Computed values

Compound & Case & Functional & Remark & Initial-state Zn 1s binding energy relative to the average for zinc in the defect-free film [eV] & ΔE$_B$(Zn 1s, initial state) with respect to the same site in the defect-free cell [eV] \\
\hline
InGaZnO$_4$ in the amorphous state & Zn atom (bonded to 5 O; 3.73 Å from the defect) at an O vacancy holding two H (charge +2; as one H on metal and a hydroxyl; the missing O was bonded to 2 Ga and 1 Zn; nearest metals Ga at 1.8 Å, Ga at 1.9 Å, Zn at 2.5 Å, Zn at 3.9 Å and Ga at 3.9 Å) & r2SCAN & not checked against measurements; a learned potential made the glass; without the cell's charged background, about 0.2 eV higher per unit of positive charge; with the core hole its sign may differ & 0.12 & -0.04 \\